formula  space group  functional  bulk modulus K [GPa]
Al3AuCa  I4mm  DFT (r2SCAN)  79
MnP-type PtGe  -  DFT (r2SCAN)  161
Ni4Hf3Ge4  Immm  DFT (r2SCAN)  173
AlZnMg3  C2/m  DFT (r2SCAN)  50
RhMnGeO6  P4_2nm  r2SCAN+U  252
C13H13CuKN2O3S  P-1  r2SCAN+rVV10  16
Pd5AuTe  P4/mmm  DFT (r2SCAN)  149
PtPdNb6  Pm-3  DFT (r2SCAN)  206